When an O atom (bonded to 1 In and 2 Zn; 2.90 Å from the defect) at an O vacancy holding one H (charge -1; as H on metal; the missing O was bonded to 1 Ga and 3 Zn; nearest metals Ga at 1.7 Å, Zn at 1.8 Å, Zn at 2.1 Å, Ga at 3.7 Å and In at 3.7 Å) in amorphous InGaZnO4 of low density (4.75 g/cm³) is calculated with HSE06 on r²SCAN geometries (remark: such values missed their lab check; a learned potential made the glass; it may ionize in a larger cell; metals trap two of the electrons, and in HSE06 such forms are almost never as stable as charge +1), the ¹⁷O quadrupole coupling constant (C_Q) is 5.12 MHz.